{"formula": "cubic Li2NaPb", "sg": "Fm-3m, cubic", "xc": "PBEsol", "average volume per atom [Å3/atom]": 21}
{"formula": "rhombohedral SbAlP2", "sg": "R3m, rhombohedral", "xc": "LDA", "lowest optical-branch frequency at the BZ center (negative for an imaginary mode) [1/cm]": 47.69}
{"formula": "tetragonal RuCuAl2", "sg": "P4/mmm, tetragonal", "case": "-3% biaxial strain in (100), no Poisson relaxation", "xc": "PBEsol", "remark": "without LO-TO splitting", "highest Γ-point phonon frequency [1/cm]": 465}
{"formula": "WO3", "sg": "Pm-3m", "case": "-1.5% uniaxial strain along [110]", "lab value": "unstrained WO3 (P21/c): smallest direct gap 3.5 eV (direct optical gap, photoelectrochemical)", "xc": "PBE+SOC", "theoretical E_g^dir [eV]": 1.366}